DFT results

Crystal  Space group  Case  Theory  Remark  Result
hexagonal ScIr3B2(10-10) surface  P6/mmm  terminated by half a layer of B, with 2 Ir beneath  r²SCAN  -  work function 5.30 eV
Ag2W2O7  P-1  interstitial W  r²SCAN with HSE06 band edges  further charges may be stable  number of unpaired spins in charge state +6 0.00; number of unpaired spins in charge state +5 1; number of unpaired spins in charge state +4 2; number of unpaired spins in charge state +3 1; number of unpaired spins in charge state +1 1; number of unpaired spins in charge state 0 0.00
Ba0.65Sr0.35MoO4  I41/a  statistically disordered mixed crystal  r²SCAN  -  formation enthalpy -2.76 eV atom⁻¹
monoclinic MnAsS4  C2/m  -  r²SCAN+rVV10  -  exfoliation energy per unit area 19.1 meV Å⁻²; E_exf per atom 64 meV atom⁻¹; density of states D(EF) of the free-standing layer 0.15 per eV per atom; work function of the layer 5.70 eV; net magnetisation M of the isolated layer 2.25 μB per formula unit
tetragonal Hf2NiRuSb2(001) surface  I-42d  terminated by Ru (out of NiRu), with Hf2Sb2 beneath, from the bulk band edges  r²SCAN  -  ionization potential 3.96 eV
monoclinic KCeSiS4(001) surface  P21/m  K-terminated, with S beneath  r²SCAN+rVV10  -  surface energy σ 0.26 J m⁻²
silicon  -  Fe diffusing interstitially, neutral charge state, unpaired electrons: 2  RPA+ on HSE06's orbitals  -  3D migration barrier 0.77 eV
monoclinic MnV2Te6  C2/m  -  r²SCAN+rVV10  -  geometric thickness of one layer (without vdW radii) 3.58 Å; bulk layer spacing d 6.27 Å; shortest interatomic distance between layers 3.76 Å
HfZrO4  Pc  Ga on Hf's site next to La on Zr's site, an ordered alloy  HSE  the host may rearrange around Ga_Hf–La_Zr(0)  metastable E(0/-) - E_VBM 1.75 eV; metastable E_CBM - E(0/-) 3.83 eV
monoclinic silver orthophosphate(001) surface  C2/c  terminated by half a layer of Ag, with Ag and O beneath, from the bulk band edges  HSE  -  E_vac − E_CBM 4.31 eV
BiTeO4  C2  neutral Bi vacancy, site 4c at 0.23 0.51 0.1, Bi-rich  r²SCAN  -  ΔEf 6.41 eV
Cd2TeSe  P3m1  -  r²SCAN+rVV10  -  volume per atom 31.4 Å³ per atom
rhombohedral SbI3  R-3  (10-11) surface, ending in I over I and Sb, from the bulk band edges  r²SCAN+rVV10  -  E_vac − E_CBM 3.90 eV
HfNi4P2  P42/mnm  dilute Te solute  r²SCAN  it replaces P  solution enthalpy at the solid solubility limit 1.78 eV; relaxation volume ΔV_rel 12.1 Å³ per solute atom
hexagonal Y4MnOSe6  P63mc  neutral vacant O site (VO), O-rich conditions  r²SCAN  -  ΔEf 6.85 eV
monoclinic beryllium diphosphide  C2/c  vacant P site (VP), 4e site at (0, 0.07, 0.25), most favorable growth conditions for the defect  r²SCAN with HSE06 band edges  further charges may be stable  charge-state +1 formation energy (EF at the VB maximum) 2.06 eV; charge-state 0 formation energy (EF at the VB maximum) 2.64 eV; charge-state -1 formation energy (EF at the VB maximum) 4.05 eV
monoclinic Bi3PS3(100) surface  P21/m  S-terminated, with Bi beneath  r²SCAN+rVV10  -  perpendicular relaxation of the outermost sulfur atoms away from the slab's central plane -0.07 Å
hexagonal La2Si3O9(10-10) surface  P63/m  terminated by 2 O, with 2 O and 2 La beneath, from the bulk band edges  HSE  -  E_vac − E_CBM 1.54 eV
monoclinic La2AgF8(110) surface  C2/m  F-terminated, with Ag beneath, from the bulk band edges  r²SCAN  -  ionization potential 7.27 eV
sapphire (aluminum oxide)  -  Cl–N defect pair (ClO–NO)  r²SCAN  the host may rearrange around Cl_O–N_O(-2); at or just beyond a band edge in HSE06  E(0/2-) - E_VBM 7.43 eV
RuB2  Pmmn  dilute Cr solute  r²SCAN  it replaces Ru  solution enthalpy at the solid solubility limit 0.05 eV; relaxation volume ΔV_rel -3.1 Å³ per solute atom
trigonal SrNbVO6(11-20) surface  P3  O-terminated, with O and O beneath, from the bulk band edges  HSE  -  ionization potential 8.77 eV
hexagonal potassium arsenide(0001) surface  P63/mmc  K-terminated, with KAs beneath  r²SCAN+rVV10  -  direction-averaged surface stress (tensile positive) 0.6 N/m
hexagonal PrAgPb(0001) surface  P63mc  terminated by half a layer of Pr, with Ag beneath  r²SCAN  -  work function 2.24 eV